| Formula | Symmetry | Method | Remark | Result |
|---|---|---|---|---|
| MoTiAl2 | P4/mmm | SevenNet-l3i5 (machine-learned potential) | doubtful: the cell is unstable against strain in DFT | elastic tensor component C44 70.81 GPa; isotropic Poisson ratio (VRH) 0.390 |
| Hf2PdAu | Fm-3m, No. 225 | DFT-HSE06 | - | elastic tensor component C44 40.70 GPa; isotropic Poisson ratio (VRH) 0.430 |
| IrNiSi | P42/mmc, No. 131 | MACE-MPA-0 (machine-learned potential) | - | elastic tensor component C44 63.40 GPa; isotropic Poisson ratio (VRH) 0.342; vL (polycrystal) 5.030 km s⁻¹; transverse sound velocity vt of the polycrystalline aggregate 2.466 km s⁻¹; Debye temperature from elastic wave velocities 343.5 K |
| BaBe2As2 | I4/mmm, No. 139 | MACE-MPA-0 (machine-learned potential) | - | elastic tensor component C44 33.69 GPa; isotropic Poisson ratio (VRH) 0.300; vL (polycrystal) 4.793 km s⁻¹; transverse sound velocity vt of the polycrystalline aggregate 2.564 km s⁻¹; Debye temperature from elastic wave velocities 312.1 K |